Simulation summary

HSE06@PBE gives an isolated sheet of InGaSeTe (bilayer, one layer rotated by 180°, Se directly above In) (remark: doubtful) an ionization potential (IP) of 5.11 eV.
DFT (LDA) predicts that the titanium vanadium oxide TiVO4 (space group Cmmm, #65) (superlattice period 1 + 1) has a magnetic moment of 0.17 μB/atom.
PBE+D3(BJ) gives an isolated sheet of ordered In0.5Ga0.5Te (2L, θ = 180°, Te atop Te) (remark: doubtful) an electron affinity (EA) of 3.94 eV.
DFT-PBEsol gives Cu3TeSe (space group Pm, #6) (superlattice period 2 + 2) a mean interatomic distance between tellurium and its 5 nearest neighbouring atoms of 2.635 Å and a mean interatomic distance between selenium and its 5 nearest neighbouring atoms of 2.501 Å.
DFT-r2SCAN gives the lanthanum yttrium germanide LaYGe4 (space group P6/mmm, #191) (superlattice period 2 + 2) an atomic volume of 22.9 Å^3/atom.
DFT-r2SCAN predicts that Hg2Zn2Se2TeS (space group P3m1, #156) (superlattice period 1 + 1) has an E_f of -0.46 eV per atom.
DFT-PBE predicts that LuZr intermetallic (space group P-6m2, #187) (superlattice period 1 + 1) has a calculated band gap Eg of 0.00 eV.
DFT-PBEsol predicts that SrSeO3 (space group P21/m, #11) (remark: doubtful) has a conduction-band effective mass of 1.21 mₑ.
optB88-vdW gives ordered ZrS0.5Se1.5 (space group P-3m1, #164) (remark: doubtful: it includes the strain energy of another functional's geometry) an E_f of -1.39 eV per atom.
r2SCAN+D3(BJ) predicts that an isolated sheet of SnSTe (bilayer, one layer rotated by 180°, Te directly above S) (remark: doubtful) has a workfunction of 5.70 eV.
MACE-MPA-0 (machine-learned potential) gives WMoP2SbAs (space group Pm, #6) (superlattice period 2 + 2) a bulk modulus B0 of 135 GPa.
PET-MAD-S 1.6 (machine-learned potential) gives the tantalum molybdenum arsenide TaMoAs2 (space group P21/m, #11) an atomic volume of 17.1 Å^3/atom.
DFT-PBE predicts that AlGaP2 (space group P3m1) (2 + 2 superlattice) has an atomic volume of 20.9 Å^3/atom.
DFT-PBEsol gives InAlAsBi (space group Pmm2, #25) an E_f of -0.07 eV per atom.
PET-MAD-S 1.6 (machine-learned potential) predicts that SnPbSSe (space group P3m1) (4 + 4 superlattice) has an atomic volume of 28.3 Å^3/atom.
DFT-PBEsol gives Bi2Zn (space group I4/mmm) an E_f of 0.15 eV per atom.
PBE+D3(BJ) predicts that an isolated sheet of Pt3Se4Te2 (2L, parallel, top-layer Se over bottom-layer Pt) has a calculated band gap Eg of 0.00 eV.
PBE+D3(BJ) gives an isolated sheet of cadmium fluoride CdF2 an E_f of -2.03 eV per atom.
DFT-PBEsol predicts that In2AlGaSb2As2 (space group Pc, #7) (superlattice period 2 + 2) has a mean interatomic distance between gallium and its 4 nearest neighbouring atoms of 2.596 Å and a mean interatomic distance between aluminum and its 4 nearest neighbouring atoms of 2.612 Å.
DFT-PBE predicts that rock-salt HfC has an atomic volume of 12.5 Å^3/atom.
PET-OMat-S (machine-learned potential) predicts that ordered Al0.5Ga0.5N (space group P-6m2, #187) (superlattice period 3 + 3) has an atomic volume of 10.8 Å^3/atom.
r2SCAN+D3(BJ) predicts that an isolated sheet of InGaSSe (two stacked monolayers, same orientation, selenium over hollow sites) (remark: doubtful) has an electron affinity (EA) of 4.76 eV.
r2SCAN+rVV10 predicts that an isolated sheet of tin sulfide SnS2 (bilayer, one layer rotated by 180°, S directly above Sn) has an electron affinity (EA) of 5.30 eV.
SCAN predicts that Mg4S2SeTe (space group Pm, #6) (remark: doubtful: it includes the strain energy of another functional's geometry) has an E_f of -1.43 eV per atom.
rev-vdW-DF2 predicts that Sn2Ge2SeSTe2 (space group Pm, #6) (superlattice period 1 + 1) has a calculated band gap Eg of 0.38 eV.
DFT-PBE predicts that FeCoNi intermetallic (space group Pmc21, #26) (superlattice period 2 + 2) has a mean interatomic distance between nickel and its 12 nearest neighbouring atoms of 2.504 Å.
LDA (VWN) gives an isolated sheet of tungsten sulfide WS2 (bilayer, one layer rotated by 180°, S directly above W) a calculated band gap Eg of 1.29 eV.
DFT (LDA) predicts that a sheet of CoI2 (two layers, turned 180°, I over a deeper I) has a workfunction of 4.75 eV.
DFT-PBE predicts that the nickel palladium germanide NiPdGe2 (space group P21/m, #11) (superlattice period 1 + 1) has an atomic volume of 15.2 Å^3/atom.
DFT-PBEsol predicts that In2GaP2Sb (space group P3m1, #156) has an E_f of -0.11 eV per atom.
DFT-r2SCAN predicts that NiAuMgZn intermetallic (space group P4/mmm, #123) (superlattice period 1 + 1) has a D(E) averaged from about 0.4 eV below to about 0.4 eV above EF of 0.419 states/eV per atom.
DFT-PBE predicts that Cu4CoNiSn2 intermetallic (space group C2/m, #12) (superlattice period 2 + 2) has an atomic volume of 13.9 Å^3/atom.